Simulation summary

According to ωB97X-D3(BJ), gaseous Ru(OC6H5)(acac)(CO)2 (acac: acetylacetonate) has a total dipole moment of 3.91 D.

According to ωB97X-D3(BJ), gaseous W(CH3N(CH3)NH)Br4 has a total dipole moment of 8.12 D.

According to ωB97X-D3(BJ), gaseous Ir(C2H5)(hfac)I(CO) (hfac: hexafluoroacetylacetonate) has a total dipole moment of 2.83 D.

According to ωB97X-D3(BJ), gaseous IrH(SiH2Cl)Cl(PF3)3 has a total dipole moment of 2.02 D.

According to ωB97X-D3(BJ), gaseous Mn(SiH3)Cp has a total dipole moment of 2.88 D.

At the ωB97X-D3(BJ) level, gaseous Re(HCOO)Cl4 shows a total dipole moment of 1.98 D.

According to ωB97X-D3(BJ), gaseous Rh(C2H5)(hfac)I(CO) (hfac: hexafluoroacetylacetonate) has a total dipole moment of 2.70 D.

According to ωB97X-D3(BJ), gaseous Ir(CH2CHCHCH2)(NH2NH) has a total dipole moment of 2.82 D.

At the ωB97X-D3(BJ) level, gaseous ScH(Me-amd)2 (Me-amd: N,N'-dimethylacetamidinate) shows a total dipole moment of 3.24 D.

At the ωB97X-D3(BJ) level, gaseous CH3B(CH3)PH2 shows a total dipole moment of 1.31 D.

At the rev-vdW-DF2 level, gaseous Ga2(C7H16NO2)2(Me)4 (C7H16NO2 has SMILES COCCNCC(C)(C)[O-]) (from the P1̄ crystal, 2 f.u. per primitive cell, hypothetical, assumed isostructural with the Al analogue) shows a permanent dipole moment of 0.48 D, a mean Ga–O bond distance of 2.037 angstrom, a mean Ga–C bond distance of 1.986 angstrom and a mean Ga–N bond distance of 2.413 angstrom.

At the ωB97X-D3(BJ) level, gaseous SnClI3 shows a total dipole moment of 1.19 D.

At the scalar-relativistic r2SCAN level, an isolated pair of neutral Os and Hg atoms (lowest electronic state found, positive if the Hg end is positive) shows a dipole moment μ at an interatomic distance of 1.6 Å of -0.20 D, a dipole moment μ at an interatomic distance of 1.8 Å of -0.65 D, a dipole moment μ at an interatomic distance of 2 Å of 0.19 D, a dipole moment μ at an interatomic distance of 2.2 Å of 0.34 D, a dipole moment μ at an interatomic distance of 2.4 Å of 0.51 D and a dipole moment μ at an interatomic distance of 2.6 Å of 0.67 D.

At the ωB97X-D3(BJ) level, gaseous PtH(CH3)2I(CO)2 shows a total dipole moment of 4.32 D.